Simulation summary

The reaction P=O + H2 → P(H)-OH of one molecule with one P=O bond in amorphous Si28B6P4O75 (BPSG, 3 B : 2 P : 14 Si) (at one 1.46 Å bond picked for a low transition state, with the attacked P bonded to O at 1.46, O at 1.56, O at 1.57 and O at 1.58 Å, and the double bond's O to 1 P, in the product) was studied in r2SCAN+rVV10 (remark: the glass is a bond-switching model), where its P–O separation, attacked P to the O of the double bond equals 1.60 angstrom, its distance from the molecule-derived attacking H to the attacked P site equals 1.43 angstrom, its d(H_attacking–H_transferred) equals 2.04 angstrom and its double-bond O···transferred H distance equals 1.00 angstrom.